Computed values

When rocksalt YN (No. 225) ([110] axis strained uniaxially by +1.6%) is calculated with PBEsol, the strain energy is 3.277 meV atom⁻¹ and the applied uniaxial stress (σ > 0 for tension) is 4.761 GPa.